DFT results

compound; system; theory; result
gas-phase reaction LiMe → Li + Me; -; PBE0-D3(BJ); "r(Li-C), leaving ligand, reactant geometry 1.960 angstrom; total WMBO to the leaving ligand 0.46; relaxed force constant of the dissociating bond 113 N/m; atoms-in-molecules (AIM) charge on the leaving ligand in the reactant -0.89 e; vertical electronic dissociation energy (unrelaxed fragments) 232 kJ mol⁻¹"
the gas-phase reaction Li(dmp) → Li + dmp; dmp: 3-dimethylaminopropyl; PBE0-D3(BJ); "r(Li-C), leaving ligand, reactant geometry 1.990 angstrom; r(Li-N), leaving ligand, reactant geometry 2.013 angstrom; total WMBO to the leaving ligand 0.45; atoms-in-molecules (AIM) charge on the leaving ligand in the reactant -0.88 e; vertical electronic dissociation energy (unrelaxed fragments) 278 kJ mol⁻¹"